First-principles data

Cl at the Σ5 (210)[001] symmetric tilt grain boundary in bcc Mo (one solute atom per 0.89 nm²) was studied in RPBE (remark: only its sign in r2SCAN was checked against measurements), where its Rice-Wang change in the work of separation per solute atom (negative if embrittling) (solute at its most stable site on either fracture surface) equals -4.10 eV.